First-principles data

At the PBE level, N_O (site 1 of 2) in Cu3Ca2SrO6 (space group No. 10) (1 in 12) shows a density of states within about 0.4 eV of the Fermi level of 0.325 states/eV per atom. According to PBEsol, a neutral Ni-on-Ag antisite in RuNi2AgAl4 (space group P4/mmm) (32-atom cell) has a density of states within about 0.4 eV of the Fermi level of 0.447 states/eV per atom.